Compound & Space group & Case & Method & Remark & Net spin on all the Co atoms [electrons] & Net spin on all the Hf atoms [electrons] & Net spin on all the O atoms [electrons] \\
\hline
monoclinic hafnium oxide & No. 14 & Co atom occupying a Hf lattice site (CoHf), defect charge +2, electron spin 3/2, point symmetry ~C1 & DD-PBE0 on HSE06 geometries & a lower, rearranged state exists; the ground state is unsure & 1.05 & -0.04 & 1.99 \\